[r²SCAN] Ru3RhPt (P3m1), Ga_Pt center (next to 6 Pt, 3 Rh and 3 Ru), 16.7% Ga: density of states within about 0.4 eV of the Fermi level = 0.999 states/eV per atom
[r²SCAN] Sc2PdAu (P4/mmm), V_Pd× center, 32-atom cell: mean outward shift of the defect site's first shell of neighbours = -0.033 Å, largest shift of a host atom = 0.033 Å
[PET-OMat-S (machine-learned potential)] CsRb2Au3SbAs (R3m): bulk modulus = 16 GPa
[MACE-MPA-0 (machine-learned potential)] Y3Co2Al9 (Immm), V_Al× center (10-fold site), 28-atom cell, from the pure elements: formation energy = 1.73 eV